With PET-OMat-S (machine-learned potential), we obtain for Sc2FeRuIn2 in Amm2 a mixing energy relative to ScRuIn and ScFeIn in the I4mm structure of 15.20 meV atom⁻¹.